1. cleavage of the Si–C bond in Si(CH₂SiH₃)₂(OH)-CH₂SiH₃ (model cluster for SiC or SiCO) by aqueous HF₂⁻, 3 further explicit waters, etchant at 1 mol/L, an alternative to the lowest path found, dissociative path: r2SCAN-D4/SMD//B3LYP-D4 (remark: this method missed its lab check; rough, as a constrained structure stands in for a saddle) Gibbs free energy barrier at 25 °C (largest rise from the reactants or any preceding minimum) 151.4 kJ mol⁻¹
2. Ir (Fm-3m, no. 225), Ti_Ir-N_i pair, 108-site supercell, 3.22 Å apart, sharing 2 host neighbours, N beside 4 Ir: r2SCAN shortest N-Ir interatomic distance 1.90 Å
3. c-Si, interstitial Y, charge 0, spin 3/2, about Td symmetry, nucleus: Si with 4 Si at 2.33 to 2.35 Å, 4.56 Å from the atom with the most spin, mean of 12 alike: HSE06 (remark: the ground state is unsure; probably depends on the cell's size) Voronoi spin population of the atom 0.018 electrons, atomic s spin population ρ_s (PAW sphere) 0.002 electrons, site-projected net spin of p character (PAW sphere) -0.002 electrons, integrated d spin density inside the atomic PAW sphere 0.003 electrons
4. α-quartz SiO2 (P3221), C on Si's site next to F on O's site, charge +1, C1 symmetry, local vibrational mode: the 3rd highest of 4, mostly of atoms other than the defect's C and F: RPBE at r2SCAN's lattice (remark: its lab check passed, but had no case like this; may lie within the host's longitudinal optical band) harm. freq. 1191 cm⁻¹
5. the gas-phase reaction [InH2Et]2 → 2 InH2Et: ωB97M-V//PBE0-D3(BJ) (remark: not checked against measurements) ΔH_diss at 298 K 99.1 kJ mol⁻¹, ΔG_r at 298 K and 1 bar 42 kJ mol⁻¹, ΔG_r at 500 K and 1 bar 0.0 kJ mol⁻¹, ΔG_r at 700 K and 1 bar -41 kJ mol⁻¹
6. hydroxylated monoclinic-phase ZrO₂ (001), bridging OH site density 7.5 per nm², reaction O-HfCl3* + H2O → O-HfCl2(OH)* + HCl (co-reactant's ligand exchange; following O-H* + HfCl4 → O-HfCl3* + HCl; the grafted Hf is bonded to two O and one OH of the surface), 1.07 nm² cell: HSE06-D3(BJ)//r2SCAN+rVV10 (remark: not checked against measurements) adsorption energy before reaction, E(adsorbed) − E(separated) -1.17 eV
7. aqueous cleavage of the Hf-O bond of Hf(OH)3-OY(OH)2(H2O) (a cluster model of doped or mixed HfO2) by HF, 3 further explicit waters, etchant at 1 mol/L, a path on which the metal first binds the new group: PBE0-D3(BJ)/SMD//B3LYP-D4 (remark: this method missed its lab check; the metal has fewer neighbors than in many solids, so may react far more easily than its film; the metal may hold too few waters; ωB97M-V's barriers on metals are below measured ones; forms with a further bridge, which can be much lower, were left out) Gibbs free energy barrier at 25 °C (largest rise from the reactants or any preceding minimum) 54.4 kJ mol⁻¹, decadic logarithm of the Eyring–Polanyi rate per bond in s⁻¹ at 25 °C with etchant at 1 mol dm⁻³ 3.3
8. clean GaN(10-10), etch step *NH + HBr(g) → Br (on 1 Ga) + *NH-H (HBr splitting its H-Br bond; once the site has reacted with 1 HBr), 0.99 nm² cell: rev-vdW-DF2//r2SCAN+rVV10 (remark: not checked against measurements) forward barrier from the adsorbed state 0.48 eV, E_TS (relative to separated reactants) 0.00 eV, reverse barrier height 1.55 eV
9. alpha-Al₂O₃, defect pair of a C-for-O substitution and interstitial H, charge +1: r2SCAN (remark: such values missed their lab check, which had only other elements) Al 2p XPS binding energy shift from the pristine host (initial-state approximation, one atom 4.6 Å away from the defect center) 0.55 eV
10. amorphous InGaZnO₄, O atom (bonded to 2 Ga and 1 Zn; 3.87 Å from the defect) at interstitial H (charge +1; as a hydroxyl; nearest metals Zn at 2.4 Å, In at 2.7 Å, In at 2.9 Å, Zn at 2.9 Å and In at 2.9 Å): r2SCAN (remark: such values missed their lab check; a learned potential made the glass; includes a lasting rearrangement of the glass) nuclear quadrupole coupling constant C_Q of ¹⁷O 4.28 MHz, quadrupolar asymmetry parameter η_Q 0.73
11. β-Si₃N₄(0001) with surface group densities of 6.0 nm⁻² (OH) and 6.0 nm⁻² (NH), reaction N-H* + Hf(NMe2)4 → N-Hf(NMe2)3* + HNMe2 (Hf(NMe2)4 = tetrakis(dimethylamido)hafnium) at a full inhibitor layer of bis(dimethylamino)dimethylsilane (bound by SiMe2(NMe2)2 + H* → SiC4H12N* + C2H7N; 2.0 per nm²), 1.50 nm² cell: rev-vdW-DF2//r2SCAN+rVV10 (remark: not checked against measurements; a surface atom is drawn up, over an unknown barrier; from a constrained structure, not a true saddle; other bonds change too; the slab has a lower form) apparent activation energy relative to the separated reactants 4.57 eV, activation energy E_a referenced to the adsorbed state 5.12 eV, ΔE_TS = E_TS(with inhibitor) − E_TS(without inhibitor), best site on each surface 4.73 eV
12. MoO(OH)Cl₂* dissociation into MoOCl₂* and OH* on Mo(111): RPBE//rev-vdW-DF2 barrier height from the adsorbed reactant to the transition state 0.31 eV
13. (001) facet of θ-CuAl₂, Al-terminated, with adsorbed CH₃O, 1.46 nm² cell: optB88-vdW//rev-vdW-DF2 (remark: not checked against measurements; lies above a mixture of thinner and denser layers in rev-vdW-DF2) ΔE_f per adsorbate at θ = 4.1 nm⁻² (ref. CH₄(g), H₂O(g), H₂(g)) -0.49 eV, ΔE_f per adsorbate at θ = 6.8 nm⁻² (ref. CH₄(g), H₂O(g), H₂(g)) -0.52 eV
14. gas-phase dissociative ionization e⁻ + Rh(allyl)(CO) → Rh(allyl)⁺ + CO + 2 e⁻: PBE0-D3(BJ)//ωB97X-D3(BJ) (remark: not checked against measurements) E_th (thermochemical, 0 K) 8.98 eV
15. H in place of one Cu atom in the top plane of the Cu(111) surface, H sits at the side of the vacancy, whose formation is included: r2SCAN+rVV10 on rescaled rev-vdW-DF2 geometries (remark: the same calculation in rev-vdW-DF2 missed its lab check on pure metals; metastable, as the impurity lies lower away from the site) substitution energy (H taken from gaseous ½ H2, Cu returned to solid Cu) 1.05 eV, segregation energy relative to the equivalent site 4.1 Å below the surface (negative if this site is favored) -0.28 eV
16. Sc-substituted GaN in the layered hexagonal phase, kept flat, with Sc at 16.7% cation-site occupancy, clamped to the wurtzite phase's (0001) plane at -1% biaxial strain, one quasi-random Ga40Sc8N48 cell: PBEsol (remark: the same calculation in HSE06 missed its lab check) calculated band gap (counting any defect levels) 2.1 eV
17. TaN (P-62m, no. 189), interstitial Cl, most stable site, Cl takes a site of N and pushes that atom out, Cl next to 5 Ta and 3 N, host N displaced off the lattice sites: r2SCAN Bader charge on Cl -0.91 e, Cl Bader volume 14.0 Å^3
18. clean (0001) facet of Ru, reaction SiH3(NiPr2) → SiH2(NiPr2)* + H* (SiH3(NiPr2) = (diisopropylamino)silane) at a full inhibitor layer of butanethiol (bound by BuSH → C4H9S* + ½ H2; 5.7 per nm²), less one molecule per cell,, 1.57 nm² cell: r2SCAN+rVV10 (remark: not checked against measurements; the top may be a constrained point on the way into the layer) apparent activation energy relative to the separated reactants 0.39 eV
19. surface decomposition of SiH₂F₂* to SiH₂F* + F* on the Si termination of Mo₃Si(110): r2SCAN+rVV10//rev-vdW-DF2 (remark: not checked against measurements) surface reaction energy ΔE, each adsorbate in its own cell 0.68 eV
20. unimolecular dissociation pathway Hf(NH₂)₂⁻ → NH₂⁻ + Hf(NH₂) in vacuum: ωB97M-V//ωB97X-D3(BJ) (remark: not checked against measurements; more diffuse functions might bind the anion more) reaction energy for dissociation at 0 K 3.80 eV
21. wurtzite ZnO (P63mc), S on O's site next to a vacancy of Zn, charge -2, atom: O with 3 Zn at 1.88 to 1.89 Å, 2.3 Å from the defect: HSE06 ΔSCF on r2SCAN geometries (remark: such values missed their lab check) O 1s core-level shift relative to the perfect crystal -1.94 eV
22. amorphous hydrogenated carbon (a-C:H) containing 36 at.% hydrogen (C₉₆H₅₄ model), one Cl2 molecule, at one cell's lowest site, centred 1.66 Å from the nearest atom of the undisturbed glass, closest contact Cl to H 1.93 Å, at rest: r2SCAN+rVV10 (remark: the glass is a bond-switching model; for the intact gas, which may also react with the glass) highest harmonic frequency of the guest (host atoms fixed) 500 cm⁻¹, 2nd highest harmonic eigenfrequency of the guest with the glass immobilised 360 cm⁻¹, 3rd highest harmonic vibrational wavenumber of the guest in the rigid glass 240 cm⁻¹, 4th highest harmonic frequency of the guest (host atoms fixed) 220 cm⁻¹, 5th highest harmonic frequency of the guest (host atoms fixed) 190 cm⁻¹, 6th highest harmonic frequency of the guest (host atoms fixed) 140 cm⁻¹
23. gas-phase dissociative electron attachment e⁻ + nPrCOOH → CH2C(O)OH⁻ + C2H5, parent molecule: butyric acid: ωB97M-V//ωB97X-D3(BJ) (remark: not checked against measurements) E_th (thermochemical, 0 K) 1.87 eV
24. wurtzite GaN(0001) film sandwiched between C-terminated TaC(111) electrodes under short-circuit conditions, 8 cation planes thick, rock-salt TaC strained to fit the film, single domain, planes counted from the interface that the polarization points away from: r2SCAN+rVV10 (remark: not checked against measurements; an interface reacted) average Bader charge of the cations in cation plane 1 1.27 e, average Bader charge of the cations in cation plane 2 1.61 e, average Bader charge of the cations in cation plane 3 1.62 e, average Bader charge of the cations in cation plane 4 1.62 e, average Bader charge of the cations in cation plane 5 1.62 e, average Bader charge of the cations in cation plane 6 1.62 e